First-principles data

gaseous ReO3Cl, name: chlorotrioxorhenium by ωB97M-V//ωB97X-D3(BJ) (remark: not checked against measurements) => vertical ionization energy 12.30 eV, adiabatic IE 11.95 eV, adiabatic EA 2.08 eV